Simulation summary

(010)-oriented ordered Sn0.5Ge0.5O2 surface (No. 31), 9.3 Å thick by LDA -> surface energy σ 1.40 J m-2
IrNiGe2 (Pmn21), (100) surface, 3.6 Å film by LDA (remark: doubtful: it includes the strain energy of another functional's geometry) -> surface energy σ 1.52 J m-2
roquesite (CuInS2), (110) slab, 9.9 Å thick by PET-OMat-S (machine-learned potential) -> surface energy σ 0.40 J m-2
TiPtSi2 (Pmc21), (010) surface, 4.7 Å film by PBE -> surface energy σ 1.23 J m-2
TaSiC2 (R3m), (11-20) surface, 4.8 Å film by PBE (remark: doubtful: it includes the strain energy of another functional's geometry) -> surface energy σ 2.02 J m-2
(010)-oriented In2O3 surface (No. 60), 5.5 Å thick by MACE-MPA-0 (machine-learned potential) -> surface energy σ 1.21 J m-2
(001)-oriented Pd surface, 5.8 Å thick by PET-MAD-S 1.6 (machine-learned potential) -> surface energy σ 1.76 J m-2 [experimental value: Pd (fcc, Fm-3m): mean surface energy 2.1 J/m²]
(11-20)-oriented ordered Hg0.5Zn0.5Se surface (No. 160), 4.1 Å thick by LDA -> surface energy σ 0.31 J m-2
(110)-oriented Ti2MoAl surface (No. 225), 6.7 Å thick by PBEsol -> surface energy σ 2.29 J m-2
(001)-oriented orthorhombic YTiO3 surface, 5.2 Å thick by LDA -> surface energy σ 1.53 J m-2
(11-20)-oriented ordered In0.5Ga0.5N surface (No. 160), 6.7 Å thick by PET-MAD-S 1.6 (machine-learned potential) -> surface energy σ 1.46 J m-2
scotlandite (PbSO3), (010) slab, 10.6 Å thick by r2SCAN -> surface energy σ 0.41 J m-2